DFT results

r2SCAN+rVV10 gives the reaction Ge-O + H2 → Ge-H + H-O of one molecule with one Ge-O bond in GeO<sub>2</sub> in non-crystalline form (unreacted molecule beside one Ge–O bond (1.77 Å, chosen for a low saddle-point energy), Ge under attack 4-fold coordinated by O, leaving O 2-fold by Ge at 116° to the bond) (remark: a learned potential made the glass) a Bader charge on Ge at the site of attack of 2.47 e, a net atomic charge of the leaving O from Bader analysis of -1.22 e, a net atomic charge of the molecule's attacking H from Bader analysis of 0.02 e and a Bader charge q(H) of the transferred atom of -0.01 e.
r2SCAN meta-GGA gives the 13 O atoms (those within 4 Å of the defect) at an O vacancy (charge +2; the missing O was bonded to 1 In, 2 Ga and 1 Zn; nearest metals Ga at 2.3 Å, In at 2.4 Å, Ga at 2.5 Å, Ga at 2.8 Å and Zn at 2.9 Å) in am-InGaZnO<sub>4</sub> (remark: not checked against measurements; a learned potential made the glass; without the cell's charged background, about 0.2 eV higher per unit of positive charge) a mean initial-state ΔE<sub>B</sub>(O 1s) relative to the same atoms with no defect of 0.34 eV.
r2SCAN meta-GGA predicts that magnesia (MgO) in Fm-3m (stretched along [110], otherwise unconstrained) (remark: past the first instability in r2SCAN) has a d(Mg–O) of the most stretched bond at tensile strain ε = 32.5% of 2.499 angstrom.
rev-vdW-DF2 gives Ru(C<sub>2</sub>H<sub>5</sub>)Cl<sub>3</sub>* on Ru(0001) a r<sub>max</sub>(Ru–Cl), adsorbate-internal bonds of 2.75 angstrom.
PBEsol on r2SCAN geometries predicts that Cu<sub>i</sub> in titanium diboride (TiB<sub>2</sub>) in P6/mmm (remark: not checked against measurements; may not be converged with the cell's size; it pushes an atom of B off its site) has an impurity formation energy of Cu with μ_Cu = E<sub>bulk</sub>(Cu) of 7.93 eV.
r2SCAN+rVV10 predicts that the reaction RuCp2 → C10H9Ru* + H* (by C-H scission; RuCp2 = bis(cyclopentadienyl)ruthenium) on clean (110) surface of NiAl (surface cell area 0.92 nm²) (remark: not checked against measurements) has a reaction energy with the products still adsorbed and the surface annealed, referenced to the separated reactants of -0.63 eV.
ωB97M-V/SMD//B3LYP-D4 predicts that the fifth transition state in the aqueous cleavage of the Si-O bond of SiF3-OGe(OH)3 (a cluster model of SiGe's oxide) by water (helped by H3PO4) (3 further explicit waters, etchant at 1 mol/L, associative path; at this point: H transfer) has a Wiberg bond order (WBO) of the silicon–oxygen bond to the leaving group of 0.47, an intrinsic atomic orbital (IAO) charge on the Si center of 2.03 e and an IAO charge on the leaving O of -0.85 e.
HSE06 hybrid DFT predicts that a F<sub>O</sub>-Mg<sub>Si</sub> pair in low quartz (silicon dioxide) (charge 0, spin 1/2, about C1 symmetry, nucleus: O with 1 Si at 1.57 Å and 1 Mg at 1.82 Å, 2.97 Å from the atom with the most spin) (remark: HSE06, which gave the structure, may spread the hole too far) has an oxygen-17 hyperfine interaction tensor eigenvalue closest to zero of 0.38 MHz, a ¹⁷O A-tensor eigenvalue of intermediate magnitude of 0.67 MHz, a largest-magnitude principal value of the ¹⁷O hyperfine tensor of -16.4 MHz and a core contribution to the ¹⁷O Fermi contact term of 4.65 MHz.